{"formula": "monoclinic Fe6IrRh2Au3", "sg": "#12", "xc": "optB86b-vdW", "remark": "doubtful: it includes the strain energy of another functional's geometry", "formation energy from the elements [eV atom⁻¹]": 0.09}
{"formula": "rhombohedral LaZrAs2", "sg": "#166", "xc": "rev-vdW-DF2", "formation energy from the elements [eV atom⁻¹]": -1.36}
{"formula": "Al2BiAsTe4", "sg": "P2/m", "xc": "PET-OMAD-S (machine-learned potential)", "formation energy from the elements [eV atom⁻¹]": -0.08}
{"formula": "tetragonal K2AlH5", "sg": "#123", "xc": "SevenNet-0 (machine-learned potential)", "formation energy from the elements [eV atom⁻¹]": -0.27}
{"formula": "rhombohedral MgCdPd3Si", "sg": "#160", "xc": "r²SCAN", "formation energy from the elements [eV atom⁻¹]": -0.59}
{"formula": "monoclinic Cs3TlIn2O6", "sg": "#12", "xc": "TM", "formation energy from the elements [eV atom⁻¹]": -1.43}
{"formula": "tetragonal ordered K3Au2Br0.5Cl0.5", "sg": "#139", "xc": "MACE-MPA-0 (machine-learned potential)", "formation energy from the elements [eV atom⁻¹]": -0.82}
{"formula": "rhombohedral La2CuZn", "sg": "#160", "xc": "vdW-DF", "formation energy from the elements [eV atom⁻¹]": -0.19}
{"formula": "hexagonal HfScB4", "sg": "#191", "case": "1/1 superlattice", "xc": "PBEsol+SOC", "formation energy from the elements [eV atom⁻¹]": -1.00}
{"formula": "Zn5In2S8", "sg": "I-4m2", "xc": "PET-OMat-S (machine-learned potential)", "formation energy from the elements [eV atom⁻¹]": -0.72}
{"formula": "tetragonal HfNbSi2As2", "sg": "#99", "xc": "PBEsol", "formation energy from the elements [eV atom⁻¹]": -0.73}
{"formula": "tetragonal ordered Li0.5Rb0.5NaS", "sg": "#99", "xc": "WC", "formation energy from the elements [eV atom⁻¹]": -1.08}
{"formula": "hexagonal V6Ge2P", "sg": "#189", "xc": "r2SCAN-L", "remark": "doubtful: it includes the strain energy of another functional's geometry", "formation energy from the elements [eV atom⁻¹]": -0.45}
{"formula": "trigonal Ta2Ti2CN3", "sg": "#156", "xc": "PBEsol", "formation energy from the elements [eV atom⁻¹]": -1.15}
{"formula": "tetragonal ordered Ba0.5Sr0.5F2", "sg": "#123", "xc": "LDA", "remark": "doubtful: it includes the strain energy of another functional's geometry", "formation energy from the elements [eV atom⁻¹]": -4.17}
{"formula": "tetragonal HfV2N", "sg": "#129", "xc": "HSE06", "formation energy from the elements [eV atom⁻¹]": -0.94}
{"formula": "trigonal CGe7", "sg": "#156", "xc": "HSE06", "remark": "doubtful: it includes the strain energy of another functional's geometry", "formation energy from the elements [eV atom⁻¹]": 0.37}
{"formula": "tetragonal Rb2Mg2PBi", "sg": "#99", "xc": "vdW-DF3-opt1", "remark": "doubtful: it includes the strain energy of another functional's geometry", "formation energy from the elements [eV atom⁻¹]": -0.58}
{"formula": "cubic Fr2RbBiF6", "sg": "#225", "xc": "PBEsol+SOC", "remark": "doubtful: it includes the strain energy of another functional's geometry", "formation energy from the elements [eV atom⁻¹]": -2.59}
{"formula": "InGa5AlP7", "sg": "R3m", "xc": "PBEsol", "formation energy from the elements [eV atom⁻¹]": -0.39}
{"formula": "tetragonal SrPdRuGe2", "sg": "#119", "xc": "r2SCAN+rVV10", "formation energy from the elements [eV atom⁻¹]": -0.66}
{"formula": "monoclinic ordered Zn2Sn0.25Ge0.75O4", "sg": "#8", "xc": "PBEsol", "formation energy from the elements [eV atom⁻¹]": -1.53}
{"formula": "tetragonal LiCd2InTe4", "sg": "#121", "xc": "optB88-vdW", "formation energy from the elements [eV atom⁻¹]": -0.62}
{"formula": "tetragonal RuPt2AuAl2", "sg": "#115", "xc": "mBEEF", "formation energy from the elements [eV atom⁻¹]": -0.35}
{"formula": "CsGaTe2", "sg": "C2", "xc": "r²SCAN", "formation energy from the elements [eV atom⁻¹]": -0.86}
{"formula": "tetragonal Mg2Pt5Cu", "sg": "#139", "xc": "r²SCAN", "formation energy from the elements [eV atom⁻¹]": -0.60}
{"formula": "MgCd2AsClI2", "sg": "Pm", "xc": "PBEsol", "formation energy from the elements [eV atom⁻¹]": -0.76}
{"formula": "TiTaC", "sg": "P21/m", "xc": "HSE06", "formation energy from the elements [eV atom⁻¹]": -0.77}
{"formula": "InAl3N2As2", "sg": "P3m1", "xc": "PET-MAD-S 1.6 (machine-learned potential)", "formation energy from the elements [eV atom⁻¹]": -0.51}
{"formula": "K2Sb2STe2Se", "sg": "P1", "xc": "r²SCAN", "formation energy from the elements [eV atom⁻¹]": -0.71}
{"formula": "trigonal Ta4Nb2C3", "sg": "#157", "xc": "HSE06", "formation energy from the elements [eV atom⁻¹]": -0.75}
{"formula": "rhombohedral ZnGaSbTe", "sg": "#160", "xc": "rev-vdW-DF2", "remark": "doubtful: it includes the strain energy of another functional's geometry", "formation energy from the elements [eV atom⁻¹]": -0.25}